* RbVF₄·2H₂O [C2/c, monoclinic], at 300 K: r2SCAN+U Γ_4ph as a percentage of Γ_total for heat-carrying phonons 15, percentage of lattice thermal conductivity from wave-like tunnelling 43
* IrCa₂O₄ [I4₁/acd, tetragonal], iridium-193 Mössbauer spectra: r²SCAN Mössbauer quadrupole splitting of iridium 2.52 mm/s, zz component of the Ir electric-field-gradient tensor in its principal axis system 16.3 ×10²¹ V/m², Ir quadrupolar asymmetry parameter ηQ 0.00
* Ga₂Ir₂Co₂FeTi [P4̄m2, tetragonal]: r²SCAN zz component of the Ir electric-field-gradient tensor in its principal axis system -4.15 ×10²¹ V/m², Ir quadrupolar asymmetry parameter ηQ 0.90, abs(CQ) for Ir 81.9 MHz, highest zero-field quadrupole resonance frequency of the Ir nuclei 46.1 MHz
* ZnHoCsTe₃ [Cmcm, orthorhombic], Zn-site Mn, in the growth that favours it most: r2SCAN+rVV10 with HSE06 band edges defect formation energy at the valence band maximum (q = 0) 0.02 eV
* Ni₂CoW [I4̄m2, tetragonal]: r2SCAN + SOC magneto-crystalline anisotropy energy density K_MCA -5.20 MJ/m³, E_MCA -1.5 meV per magnetic atom
* Cu₂PtMgSc₄ [R3̄m, rhombohedral]: r²SCAN zz component of the Pt electric-field-gradient tensor in its principal axis system 9.40 ×10²¹ V/m², Pt quadrupolar asymmetry parameter ηQ 0.00
* AuPd₂Sr₈ [C2/m, monoclinic]: r²SCAN zz component of the Au electric-field-gradient tensor in its principal axis system -8.51 ×10²¹ V/m², Au quadrupolar asymmetry parameter ηQ 0.67
* chromium(III) tantalate [P2/c, monoclinic]: r2SCAN + SOC mL(Cr) with the spin axis along [0.22 0 1] -0.031 Bohr magnetons